Relaxed structures from a DFT study of interstitial Zn in Ge4Se3S (P-1)

They can include metastable forms and reference structures, such as a clean host or a free molecule. Learned potentials proposed many of the starting structures, and made any amorphous part.

A periodic cell (Ge72S18Se54Zn, charge +1, atomic moments summing to 0.6 μB), relaxed in r2SCAN+rVV10:
145
Lattice="7.2487 8.5952 -10.8559 7.1351 8.7137 10.8612 10.3895 -8.62 10.8881" pbc="T T T"
S 5.546 6.364 -7.095
Se 7.868 9.328 -7.009
Ge 7.927 6.777 -6.757
Ge 7.662 4.563 -4.218
Ge 10.039 7.586 -4.136
Se 4.281 5.021 -4.031
Se 10.14 5.03 -3.856
Se 9.027 10.8 -3.861
S 12.421 7.956 -3.802
Se 4.907 1.981 -1.861
Ge 2.38 1.741 -1.678
Ge 4.762 4.454 -1.711
Se 7.152 5.055 -1.667
Se 11.936 10.829 -1.654
Se 10.661 2.14 -1.641
Se 13.034 5.056 -1.635
Se 9.477 7.928 -1.647
Ge 8.137 1.797 -1.465
Ge 6.948 7.638 -1.46
Ge 11.798 13.375 -1.451
Ge 14.008 1.806 -1.423
Ge 12.859 7.597 -1.432
Ge 9.42 10.472 -1.363
Ge 10.535 4.665 -1.342
Ge 11.945 1.035 1.329
Ge 6.068 1.061 1.337
Ge 10.859 6.799 1.314
Ge 15.693 12.605 1.329
Ge 17.828 1.076 1.391
Ge 8.477 3.906 1.388
Ge 14.369 3.882 1.446
Ge 16.77 6.807 1.377
Ge 13.334 9.657 1.406
Se 3.553 0.737 1.585
Se 9.437 0.679 1.611
Se 15.324 0.652 1.644
Se 5.947 3.588 1.596
Se 11.834 3.562 1.612
Se 8.342 6.45 1.595
Se 14.244 6.429 1.607
Se 10.806 9.338 1.599
Se 16.685 9.355 1.625
Se 13.177 12.204 1.573
Se 15.587 15.142 1.617
Se 17.576 3.586 1.698
S 4.14 -2.168 3.778
S 10.031 -2.229 3.782
Se 6.472 0.734 3.837
Se 12.348 0.686 3.846
S 8.915 3.546 3.766
S 14.721 3.532 3.836
Se 5.394 6.484 3.849
Se 11.277 6.461 3.816
S 7.89 9.306 3.777
S 13.784 9.291 3.785
Se 10.238 12.222 3.812
Se 16.091 12.258 3.836
S 3.143 3.513 3.914
Se 17.118 6.506 3.889
Ge 12.408 -1.852 4.092
Ge 6.521 -1.814 4.116
Ge 3.166 1.096 4.093
Ge 8.996 1.135 4.105
Ge 14.864 1.106 4.131
Ge 5.511 3.926 4.105
Ge 11.304 3.91 4.097
Ge 7.92 6.874 4.09
Ge 13.817 6.851 4.094
Ge 10.279 9.649 4.081
Ge 16.176 9.693 4.111
Ge 12.785 12.652 4.051
Ge 17.099 3.93 4.178
Ge 19.648 7.028 4.201
Ge 12.202 -4.106 6.371
Ge 12.58 10.363 6.484
Ge 6.222 -3.995 6.719
Ge 8.653 -1.01 6.736
Ge 14.552 -0.968 6.734
Ge 5.121 1.784 6.716
Ge 11.004 1.794 6.72
Ge 16.893 1.804 6.739
Ge 7.604 4.724 6.698
Ge 13.492 4.717 6.715
Ge 19.382 4.731 6.716
Ge 9.974 7.465 6.678
Ge 15.834 7.539 6.723
Ge 18.316 10.518 6.722
Se 12.525 7.844 6.936
Se 8.736 -3.566 7.024
Se 7.651 2.183 7
Se 13.542 2.156 7.019
S 10.008 5.055 7.007
Se 6.607 7.969 6.991
Se 18.36 7.966 7.01
S 14.914 10.853 6.987
S 11.047 -0.629 7.063
S 16.924 -0.635 7.056
S 15.876 5.111 7.051
S 21.764 5.113 7.071
S 20.707 10.896 7.067
Se 11.559 -3.438 8.995
Se 9.307 -6.46 9.213
Se 8.136 -0.678 9.22
Se 14.025 -0.714 9.23
Se 10.576 2.218 9.219
Se 16.466 2.215 9.24
Se 7.079 5.091 9.196
Se 12.958 5.057 9.211
Se 18.838 5.088 9.217
Se 9.571 7.865 9.203
Se 15.408 7.971 9.222
Se 21.285 7.983 9.24
Ge 11.486 -0.868 9.43
Ge 10.424 4.779 9.391
Ge 16.314 4.765 9.428
Ge 9.064 -3.952 9.526
Ge 13.96 1.843 9.527
Ge 8.067 1.856 9.504
Ge 7.03 7.612 9.497
Ge 12.896 7.591 9.474
Ge 18.769 7.619 9.519
Ge 13.074 -4.661 10.478
Ge 14.286 4.017 12.196
Ge 20.175 3.976 12.186
Ge 15.327 -1.766 12.254
Ge 11.96 1.128 12.322
Ge 17.832 1.056 12.301
Ge 22.634 6.832 12.288
Ge 10.859 6.9 12.257
Ge 16.725 6.856 12.267
Se 15.312 0.764 12.523
Se 17.675 3.608 12.476
Se 11.781 3.68 12.478
Se 14.206 6.541 12.486
Se 20.1 6.501 12.489
Se 12.811 -1.94 12.575
Zn 12.669 -4.36 12.849
S 12.357 0.856 14.716
Se 14.721 3.685 14.712
Ge 17.232 4.07 14.946
Ge 14.764 1.142 15.01
Ge 11.362 4.119 14.963
Ge 14.46 -1.063 17.598
Ge 16.905 1.879 17.573
S 19.348 2.247 17.808

A periodic cell (Ge32S8Se24Zn, charge +2), relaxed in r2SCAN+rVV10 with forces of up to 0.11 eV/Å left:
65
Lattice="-11.7588 0.0165 -0.0215 3.5389 -2.9523 -10.8487 -3.7098 -11.5476 0.0072" pbc="T T T"
Ge -3.855 -10.326 -10.49
Ge -1.344 -7.352 -10.427
Ge -11.802 -13.42 -9.558
Ge -5.834 -13.441 -9.542
Ge -9.277 -10.53 -9.476
Ge -7.031 -7.587 -9.544
Ge 1.297 -4.731 -9.451
Se -0.131 -10.868 -9.43
Ge -4.551 -4.833 -9.361
Se -6.051 -10.896 -9.302
Se -3.506 -8.111 -9.291
Se -1.224 -5.077 -9.27
Se -8.339 -13.847 -9.23
Se -2.506 -13.73 -9.179
Se -9.514 -8.022 -9.238
Se -7.087 -5.082 -9.188
Zn -1.842 -9.579 -8.255
S -8.873 -10.92 -7.083
S -10.013 -5.133 -7.088
Se -6.558 -7.974 -6.992
Se -1.68 -2.198 -7.03
Se -7.628 -2.101 -7.045
S -4.104 -5.046 -6.944
Ge -6.454 -10.538 -6.757
Se -0.663 -7.994 -6.789
Ge -8.805 -13.32 -6.748
S -2.926 -10.904 -6.708
Ge -9.919 -7.566 -6.727
Ge -1.671 -4.756 -6.729
Ge -7.659 -4.657 -6.739
Ge -2.855 -13.344 -6.643
Ge -4.176 -7.36 -6.184
Ge -12.636 -10.279 -5.577
Ge -7.729 -7.12 -4.591
Ge -5.297 -4.08 -4.402
Ge -3.091 -1.199 -4.165
Ge -10.135 -9.8 -4.145
Ge -4.417 -9.792 -4.13
Ge -1.991 -6.874 -4.134
Ge -11.312 -3.934 -4.135
Ge -8.941 -1.187 -4.075
S -7.716 -9.458 -3.9
Se -5.309 -6.578 -3.876
Se -10.142 -12.323 -3.806
Se -4.301 -12.311 -3.787
Se -11.25 -6.48 -3.842
S -8.926 -3.597 -3.776
S -2.981 -3.624 -3.845
S -2.026 -9.298 -3.652
Se -8.386 -6.425 -1.808
Se -10.689 -9.37 -1.658
Se -6.022 -3.57 -1.743
Se -4.823 -9.488 -1.634
Se -2.342 -6.473 -1.627
Se -11.827 -3.574 -1.617
Se -9.388 -0.716 -1.593
Se -3.531 -0.726 -1.642
Ge -7.345 -9.747 -1.499
Ge -2.571 -3.949 -1.455
Ge -8.539 -3.913 -1.406
Ge -10.872 -6.837 -1.34
Ge -6.03 -1.027 -1.307
Ge -0.157 -1.047 -1.264
Ge -13.136 -9.775 -1.216
Ge -4.689 -7.071 -0.935

A periodic cell (Ge32S8Se24Zn, charge +2), relaxed in r2SCAN+rVV10:
65
Lattice="-11.7588 0.0165 -0.0215 3.5389 -2.9523 -10.8487 -3.7098 -11.5476 0.0072" pbc="T T T"
Ge -11.792 -13.41 -9.674
Ge -9.381 -10.523 -9.626
Ge -6.981 -7.682 -9.57
Ge -1.153 -7.653 -9.645
Ge -5.788 -13.413 -9.537
Ge -3.512 -10.522 -9.525
Ge -4.504 -4.883 -9.463
Ge 1.409 -4.804 -9.461
Se -8.278 -13.883 -9.358
Se -0.153 -10.879 -9.361
Se -1.15 -5.125 -9.257
Se -2.474 -13.828 -9.184
Se -5.987 -10.9 -9.166
Se -9.486 -8.039 -9.242
Se -3.634 -8.013 -9.225
Se -7.029 -5.155 -9.216
S -8.827 -11.074 -7.212
Se -7.465 -2.283 -7.172
S -2.999 -10.901 -7.088
Se -0.687 -7.953 -7.088
S -9.94 -5.188 -7.089
S -4.085 -5.121 -7.065
Ge -0.755 -10.378 -7.012
Se -6.564 -7.981 -7.027
Se -1.7 -2.194 -7.021
Ge -4.883 -2.009 -6.92
Ge -2.882 -13.339 -6.671
Ge -6.475 -10.5 -6.657
Ge -9.882 -7.591 -6.734
Ge -4.046 -7.552 -6.684
Ge -7.56 -4.853 -6.719
Ge -1.715 -4.726 -6.697
Zn -10.775 -11.635 -5.973
Ge -4.346 -9.752 -4.147
Ge -7.933 -6.915 -4.111
Ge -2.029 -6.938 -4.123
Ge -11.317 -3.932 -4.109
Ge -5.426 -3.941 -4.141
Ge -3.126 -1.189 -4.138
Ge -10.298 -9.588 -3.958
Ge -9.102 -1.125 -3.988
Se -5.409 -6.49 -3.865
Se -4.311 -12.292 -3.831
S -1.957 -9.365 -3.815
S -7.896 -9.327 -3.77
Se -11.279 -6.479 -3.826
S -3.032 -3.603 -3.82
S -8.942 -3.535 -3.761
Se -10.275 -12.18 -3.692
Se -4.894 -9.362 -1.67
Se -2.477 -6.469 -1.637
Se -8.358 -6.437 -1.613
Se -11.851 -3.56 -1.628
Se -5.927 -3.638 -1.624
Se -3.466 -0.714 -1.618
Se -9.461 -0.644 -1.551
Se -10.8 -9.3 -1.529
Ge -7.398 -9.719 -1.411
Ge -13.341 -9.641 -1.444
Ge -4.987 -6.83 -1.363
Ge -8.468 -3.906 -1.394
Ge -2.605 -3.931 -1.436
Ge -10.863 -6.766 -1.307
Ge -0.21 -1.049 -1.303
Ge -5.807 -1.239 -0.873

A periodic cell (Ge32S8Se24Zn, charge +2), relaxed in r2SCAN+rVV10:
65
Lattice="-11.7588 0.0165 -0.0215 3.5389 -2.9523 -10.8487 -3.7098 -11.5476 0.0072" pbc="T T T"
Ge -4.749 -4.592 -9.944
Ge -5.881 -13.46 -9.545
Ge -11.755 -13.431 -9.532
Ge -3.414 -10.655 -9.492
Ge -0.996 -7.759 -9.51
Ge -6.952 -7.636 -9.536
Ge 1.434 -4.828 -9.49
Ge -9.301 -10.567 -9.443
Se -1.089 -5.207 -9.365
Se -2.485 -13.848 -9.256
Se -3.521 -8.117 -9.346
Se -7.107 -5.1 -9.25
Se -8.403 -13.747 -9.238
Se -5.936 -10.941 -9.244
Se -0.071 -10.915 -9.216
Se -9.447 -8.022 -9.225
S -3.867 -5.329 -7.164
S -2.987 -10.965 -7.102
S -8.86 -10.922 -7.068
S -9.934 -5.136 -7.092
Se -1.709 -2.295 -7.056
Se -6.457 -8.003 -7.046
Se -0.653 -7.994 -6.978
Se -7.632 -2.181 -7.016
Ge -3.896 -7.776 -6.899
Ge -1.458 -4.845 -6.931
Ge -2.92 -13.38 -6.757
Ge -6.47 -10.539 -6.76
Ge -8.821 -13.327 -6.71
Ge -0.616 -10.565 -6.732
Ge -9.88 -7.547 -6.735
Ge -7.554 -4.722 -6.735
Zn -3.445 -5.556 -4.932
Ge -6.797 -12.662 -4.215
Ge -7.942 -6.987 -4.221
Ge 0.434 -4.003 -4.179
Ge -8.977 -1.2 -4.201
Ge -10.225 -9.739 -4.148
Ge -4.347 -9.736 -4.136
Ge -5.72 -3.802 -3.951
Se -10.181 -12.3 -3.859
Ge -1.839 -7.078 -3.9
Se -4.288 -12.277 -3.827
S -7.84 -9.364 -3.817
Se -11.213 -6.55 -3.811
S -8.942 -3.602 -3.818
S -1.924 -9.386 -3.741
Se -5.46 -6.393 -3.705
S -3.233 -3.56 -3.694
Se -8.318 -6.475 -1.687
Se -11.852 -3.605 -1.697
Se -3.553 -0.693 -1.709
Se -10.713 -9.389 -1.631
Se -4.857 -9.384 -1.645
Se -9.43 -0.715 -1.613
Se -2.387 -6.533 -1.523
Se -6.059 -3.53 -1.511
Ge -7.378 -9.714 -1.412
Ge -8.571 -3.959 -1.413
Ge -13.216 -9.72 -1.322
Ge -2.557 -3.999 -1.297
Ge -0.205 -1.105 -1.301
Ge -6.054 -0.986 -1.348
Ge -10.769 -6.877 -1.246
Ge -4.899 -6.901 -1.186

A periodic cell (Ge32S8Se24Zn), relaxed in r2SCAN+rVV10 with forces of up to 0.10 eV/Å left:
65
Lattice="-11.7588 0.0165 -0.0215 3.5389 -2.9523 -10.8487 -3.7098 -11.5476 0.0072" pbc="T T T"
Ge -11.912 -13.358 -9.758
Ge -1.145 -7.679 -9.591
Ge -5.838 -13.461 -9.493
Ge -9.434 -10.547 -9.542
Ge -6.977 -7.755 -9.509
Ge 1.349 -4.806 -9.455
Ge -3.492 -10.59 -9.44
Ge -4.487 -4.93 -9.377
Se -8.364 -13.89 -9.233
Se -2.591 -13.817 -9.227
Se -6.009 -10.952 -9.209
Se -0.186 -10.879 -9.235
Se -9.499 -8.051 -9.221
Se -3.634 -8.061 -9.182
Se -7.004 -5.215 -9.209
Se -1.167 -5.149 -9.21
Se -7.77 -2.228 -7.214
S -8.945 -10.92 -7.122
S -3.042 -10.926 -7.054
S -9.95 -5.131 -7.086
Ge -9.112 -13.23 -7.014
Se -6.593 -8.063 -7
Se -0.716 -7.998 -7.037
S -4.063 -5.184 -7.008
Se -1.792 -2.246 -6.992
Ge -7.588 -4.753 -6.771
Ge -2.977 -13.338 -6.67
Ge -6.503 -10.606 -6.701
Ge -0.656 -10.532 -6.709
Ge -4.058 -7.613 -6.658
Ge -9.966 -7.544 -6.712
Ge -1.681 -4.803 -6.711
Ge -5.058 -2.445 -4.683
Ge -4.261 -9.889 -4.153
Ge -10.234 -9.736 -4.131
Ge -8.034 -7.084 -4.089
Ge -2.123 -6.966 -4.098
Zn -6.48 -4.247 -4.069
Ge -9.084 -1.252 -4.082
Ge -2.903 -1.281 -4.135
Ge 0.051 -3.895 -4.042
Se -5.596 -6.528 -3.894
Se -11.423 -6.439 -3.86
Se -3.879 -12.347 -3.801
S -7.879 -9.469 -3.777
S -1.937 -9.377 -3.802
S -2.457 -3.688 -3.831
Se -10.234 -12.25 -3.679
S -8.764 -3.638 -3.718
Se -4.899 -9.384 -1.673
Se -10.784 -9.337 -1.646
Se -8.437 -6.507 -1.594
Se -2.572 -6.504 -1.619
Se -3.441 -0.814 -1.648
Se -9.272 -0.708 -1.556
Ge -13.273 -9.718 -1.455
Ge -2.516 -3.944 -1.456
Se -5.866 -3.666 -1.513
Se -11.682 -3.621 -1.518
Ge -7.369 -9.836 -1.409
Ge -10.94 -6.802 -1.367
Ge -5.092 -6.825 -1.409
Ge -8.417 -3.949 -1.336
Ge -0.02 -1.095 -1.286
Ge -5.913 -1.198 -1.143

A periodic cell (Ge32S8Se24Zn, charge +2), relaxed in r2SCAN+rVV10:
65
Lattice="-11.7588 0.0165 -0.0215 3.5389 -2.9523 -10.8487 -3.7098 -11.5476 0.0072" pbc="T T T"
Zn -6.497 -3.021 -10.323
Ge -5.866 -13.364 -9.604
Ge -6.921 -7.739 -9.573
Ge -1.055 -7.641 -9.561
Ge -3.481 -10.521 -9.473
Ge -9.274 -10.609 -9.372
Ge 1.443 -4.836 -9.416
Ge -11.954 -13.23 -9.285
Se -2.534 -13.814 -9.203
Se -6.005 -10.856 -9.22
Se -0.1 -10.841 -9.164
Se -9.418 -8.069 -9.236
Se -3.559 -7.991 -9.224
Se -1.081 -5.116 -9.227
Ge -4.295 -4.921 -9.234
Se -6.88 -5.173 -9.075
Se -8.271 -13.893 -8.949
S -3.059 -10.86 -7.076
Se -6.495 -7.958 -7.05
S -9.92 -5.164 -7.059
Se -1.757 -2.194 -7.073
S -8.878 -10.828 -6.977
Se -0.645 -7.948 -7.033
S -3.934 -5.203 -6.92
Se -7.635 -2.189 -6.895
Ge -3.023 -13.248 -6.679
Ge -6.471 -10.475 -6.693
Ge -0.697 -10.443 -6.66
Ge -9.864 -7.581 -6.717
Ge -3.952 -7.626 -6.691
Ge -1.55 -4.741 -6.701
Ge -7.583 -4.782 -6.577
Ge -8.819 -13.157 -6.342
Ge -8.872 -1.297 -4.611
Ge -2.037 -6.847 -4.163
Ge -11.307 -3.951 -4.176
Ge -10.246 -9.67 -4.147
Ge -4.436 -9.651 -4.132
Ge -7.9 -6.887 -4.132
Ge -5.404 -3.956 -4.112
Ge -3.153 -1.137 -4.127
Se -4.365 -12.228 -3.95
Se -10.173 -12.233 -3.884
S -2.024 -9.266 -3.897
Se -11.265 -6.476 -3.864
S -8.897 -3.61 -3.889
S -7.858 -9.294 -3.807
Se -5.376 -6.487 -3.836
S -3.034 -3.534 -3.794
Se -9.556 -0.541 -1.782
Se -10.807 -9.321 -1.661
Se -11.816 -3.531 -1.689
Ge -13.347 -9.518 -1.59
Se -4.886 -9.347 -1.614
Se -8.345 -6.399 -1.644
Se -2.456 -6.431 -1.65
Se -5.941 -3.569 -1.641
Se -3.583 -0.64 -1.642
Ge -8.472 -3.855 -1.486
Ge -0.303 -1.03 -1.494
Ge -7.418 -9.647 -1.439
Ge -10.843 -6.782 -1.363
Ge -2.57 -3.903 -1.42
Ge -6.066 -1.055 -1.358
Ge -4.955 -6.805 -1.334

A periodic cell (Ge32S8Se24Zn, charge +2), relaxed in HSE06:
65
Lattice="-11.7588 0.0165 -0.0215 3.5389 -2.9523 -10.8487 -3.7098 -11.5476 0.0072" pbc="T T T"
Zn -0.613 -3.028 -10.311
Ge -11.748 -13.349 -9.609
Ge -1.044 -7.742 -9.556
Ge -6.943 -7.625 -9.568
Ge -9.368 -10.505 -9.483
Ge -3.4 -10.609 -9.358
Ge -4.443 -4.818 -9.427
Ge -6.089 -13.227 -9.258
Se -8.421 -13.795 -9.205
Se -0.133 -10.858 -9.208
Se -5.989 -10.826 -9.166
Se -3.542 -8.073 -9.221
Se -9.444 -7.978 -9.231
Se -6.967 -5.1 -9.24
Ge 1.588 -4.929 -9.216
Se -0.995 -5.179 -9.048
Se -2.384 -13.906 -8.926
S -8.948 -10.85 -7.094
S -4.045 -5.174 -7.057
Se -7.641 -2.18 -7.087
S -3.001 -10.835 -6.97
Se -0.62 -7.964 -7.041
Se -6.533 -7.934 -7.045
S -9.806 -5.204 -6.933
Se -1.77 -2.189 -6.876
Ge -8.912 -13.232 -6.691
Ge -0.598 -10.481 -6.689
Ge -6.594 -10.427 -6.677
Ge -9.834 -7.62 -6.705
Ge -3.992 -7.585 -6.709
Ge -7.432 -4.729 -6.723
Ge -1.714 -4.785 -6.568
Ge -2.952 -13.161 -6.341
Ge -2.977 -1.313 -4.579
Ge -7.913 -6.835 -4.174
Ge -5.413 -3.968 -4.161
Ge -4.353 -9.683 -4.132
Ge -10.314 -9.643 -4.134
Ge -2.016 -6.901 -4.114
Ge -11.274 -3.953 -4.112
Ge -9.025 -1.132 -4.13
Se -10.244 -12.222 -3.966
Se -4.276 -12.249 -3.877
S -7.908 -9.248 -3.915
Se -5.38 -6.492 -3.853
S -3.007 -3.627 -3.88
S -1.973 -9.301 -3.789
Se -11.249 -6.486 -3.848
S -8.911 -3.523 -3.795
Se -3.686 -0.541 -1.779
Se -4.925 -9.337 -1.658
Se -8.331 -6.427 -1.666
Se -11.815 -3.567 -1.652
Se -5.931 -3.544 -1.686
Se -9.454 -0.638 -1.653
Ge -7.467 -9.522 -1.598
Se -10.761 -9.343 -1.627
Se -2.461 -6.416 -1.633
Ge -13.293 -9.645 -1.452
Ge -2.587 -3.876 -1.482
Ge -6.185 -1.027 -1.518
Ge -10.828 -6.802 -1.352
Ge -4.959 -6.801 -1.358
Ge -8.443 -3.902 -1.433
Ge -0.175 -1.07 -1.355

A periodic cell (Ge32S8Se24Zn, charge +1, net moment 1 μB), relaxed in HSE06:
65
Lattice="-11.7588 0.0165 -0.0215 3.5389 -2.9523 -10.8487 -3.7098 -11.5476 0.0072" pbc="T T T"
Ge -11.809 -13.4 -9.5
Ge -1.108 -7.657 -9.463
Ge -7.016 -7.595 -9.461
Ge -5.954 -13.382 -9.441
Ge -9.342 -10.518 -9.376
Ge -3.488 -10.528 -9.431
Ge 1.289 -4.817 -9.374
Se -2.541 -13.813 -9.211
Se -5.991 -10.863 -9.163
Se -0.113 -10.897 -9.186
Se -9.505 -7.986 -9.173
Se -3.602 -8.002 -9.187
Se -1.23 -5.137 -9.174
Se -8.457 -13.588 -9.123
Se -7.245 -5.089 -9.149
Zn -4.894 -4.466 -8.793
S -3.024 -10.929 -7.062
S -8.932 -10.775 -6.985
Se -6.549 -7.95 -6.961
Se -0.7 -8.011 -6.957
S -10.091 -5.118 -7
Se -7.668 -2.195 -6.968
Se -1.765 -2.226 -6.951
Ge -2.975 -13.33 -6.756
S -3.984 -5.223 -6.841
Ge -8.834 -13.169 -6.661
Ge -6.529 -10.469 -6.676
Ge -0.657 -10.539 -6.727
Ge -4.006 -7.641 -6.67
Ge -9.96 -7.534 -6.687
Ge -7.721 -4.767 -6.676
Ge -1.606 -4.78 -6.673
Ge -8.917 -1.293 -4.535
Ge -5.232 -4.15 -4.365
Ge -4.392 -9.753 -4.051
Ge -10.272 -9.703 -4.106
Ge -7.875 -7.001 -4.145
Ge -2.045 -6.946 -4.074
Ge -11.352 -3.995 -4.112
Ge -3.047 -1.233 -4.142
Se -10.159 -12.296 -3.973
S -8.912 -3.624 -3.901
S -7.886 -9.401 -3.789
Se -5.335 -6.646 -3.836
Se -11.276 -6.524 -3.786
S -2.916 -3.636 -3.794
Se -4.287 -12.305 -3.749
S -2.021 -9.339 -3.694
Se -5.801 -3.785 -1.83
Se -9.541 -0.578 -1.841
Ge -5.957 -1.336 -1.668
Se -10.783 -9.407 -1.601
Se -4.956 -9.413 -1.57
Se -8.3 -6.579 -1.613
Se -2.466 -6.492 -1.577
Ge -8.305 -4.004 -1.644
Se -11.778 -3.624 -1.598
Se -3.601 -0.707 -1.597
Ge -7.489 -9.658 -1.401
Ge -2.559 -3.969 -1.388
Ge -13.304 -9.593 -1.35
Ge -10.814 -6.872 -1.28
Ge -4.974 -6.871 -1.297
Ge -0.237 -1.14 -1.25
Ge -8.022 -1.787 -0.346

A periodic cell (Ge32S8Se24Zn), relaxed in HSE06 with forces of up to 0.10 eV/Å left:
65
Lattice="-11.7588 0.0165 -0.0215 3.5389 -2.9523 -10.8487 -3.7098 -11.5476 0.0072" pbc="T T T"
Ge -11.799 -13.402 -9.5
Ge -5.987 -13.379 -9.451
Ge -1.085 -7.655 -9.467
Ge -7.017 -7.553 -9.483
Ge -9.323 -10.497 -9.371
Ge -3.471 -10.534 -9.419
Ge 1.319 -4.824 -9.365
Se -2.534 -13.821 -9.208
Se -5.98 -10.859 -9.159
Se -0.094 -10.891 -9.198
Se -9.501 -7.961 -9.165
Se -3.583 -8.008 -9.203
Se -1.198 -5.14 -9.177
Se -8.488 -13.523 -9.095
Se -7.223 -5.053 -9.14
Zn -4.833 -4.42 -8.895
S -3.003 -10.932 -7.056
S -8.933 -10.741 -6.975
Se -0.684 -8.004 -6.958
Se -6.541 -7.931 -6.98
S -10.072 -5.109 -6.992
Se -7.678 -2.171 -6.974
Se -1.764 -2.222 -6.965
S -3.989 -5.204 -6.904
Ge -2.973 -13.339 -6.755
Ge -0.631 -10.534 -6.734
Ge -6.528 -10.444 -6.667
Ge -4.001 -7.612 -6.692
Ge -9.944 -7.524 -6.674
Ge -1.617 -4.774 -6.68
Ge -7.7 -4.737 -6.671
Ge -8.843 -13.147 -6.645
Ge -8.988 -1.228 -4.504
Ge -5.27 -4.18 -4.336
Ge -10.27 -9.75 -4.118
Ge -7.855 -7.086 -4.093
Ge -11.349 -3.978 -4.101
Ge -3.09 -1.249 -4.104
Se -10.2 -12.33 -3.982
Ge -4.424 -9.733 -4.035
Ge -2.006 -6.907 -4.044
Se -5.295 -6.685 -3.856
S -8.963 -3.52 -3.867
S -7.882 -9.508 -3.823
Se -11.212 -6.511 -3.767
S -2.948 -3.666 -3.806
Se -4.317 -12.298 -3.748
S -2.048 -9.306 -3.689
Se -5.883 -3.861 -1.83
Se -9.558 -0.515 -1.848
Ge -5.948 -1.429 -1.702
Se -10.797 -9.452 -1.611
Se -4.998 -9.411 -1.565
Se -8.133 -6.892 -1.578
Se -2.447 -6.477 -1.564
Ge -8.448 -3.988 -1.559
Se -11.814 -3.591 -1.589
Se -3.627 -0.797 -1.612
Ge -13.324 -9.557 -1.35
Ge -7.569 -9.565 -1.404
Ge -2.599 -3.943 -1.402
Ge -10.643 -6.933 -1.273
Ge -4.96 -6.875 -1.313
Ge -0.25 -1.111 -1.256
Ge -8.006 -1.777 -0.416

A periodic cell (Ge32S8Se24Zn, charge +2), relaxed in DD-RSH-CAM:
65
Lattice="-11.7588 0.0165 -0.0215 3.5389 -2.9523 -10.8487 -3.7098 -11.5476 0.0072" pbc="T T T"
Zn -0.604 -3.034 -10.325
Ge -11.745 -13.353 -9.617
Ge -1.043 -7.748 -9.565
Ge -6.944 -7.626 -9.578
Ge -9.366 -10.504 -9.486
Ge -3.401 -10.613 -9.358
Ge -4.441 -4.816 -9.429
Ge -6.109 -13.213 -9.269
Se -8.44 -13.79 -9.199
Se -0.134 -10.858 -9.209
Se -5.998 -10.812 -9.159
Se -3.544 -8.072 -9.222
Se -9.447 -7.974 -9.23
Se -6.97 -5.099 -9.242
Ge 1.594 -4.935 -9.213
Se -0.994 -5.191 -9.04
Se -2.372 -13.908 -8.913
S -8.952 -10.85 -7.089
S -4.047 -5.174 -7.051
Se -7.645 -2.178 -7.081
S -3.001 -10.834 -6.964
Se -0.621 -7.965 -7.038
Se -6.537 -7.922 -7.042
S -9.806 -5.205 -6.925
Se -1.772 -2.186 -6.883
Ge -8.916 -13.232 -6.676
Ge -12.358 -10.466 -6.701
Ge -6.599 -10.418 -6.663
Ge -9.834 -7.62 -6.692
Ge -3.992 -7.584 -6.699
Ge -7.431 -4.729 -6.713
Ge -1.716 -4.785 -6.554
Ge -2.953 -13.16 -6.324
Ge -2.98 -1.312 -4.598
Ge -7.914 -6.833 -4.186
Ge -5.411 -3.971 -4.169
Ge -4.35 -9.685 -4.141
Ge -10.315 -9.642 -4.143
Ge -2.016 -6.903 -4.126
Ge -11.271 -3.954 -4.121
Ge -9.027 -1.132 -4.139
Se -10.243 -12.225 -3.972
Se -4.274 -12.251 -3.874
S -7.908 -9.246 -3.925
Se -5.377 -6.498 -3.852
S -3.006 -3.628 -3.885
S -1.969 -9.302 -3.794
Se -11.247 -6.49 -3.848
S -8.908 -3.523 -3.797
Se -3.675 -0.549 -1.816
Se -4.924 -9.339 -1.657
Se -8.327 -6.431 -1.666
Se -11.813 -3.568 -1.653
Se -5.93 -3.545 -1.686
Se -9.448 -0.639 -1.651
Ge -7.469 -9.526 -1.608
Se -10.76 -9.344 -1.623
Se -2.457 -6.416 -1.635
Ge -2.591 -3.872 -1.48
Ge -6.178 -1.026 -1.521
Ge -13.296 -9.643 -1.449
Ge -8.445 -3.903 -1.428
Ge -10.827 -6.801 -1.341
Ge -4.956 -6.801 -1.346
Ge -0.172 -1.069 -1.341
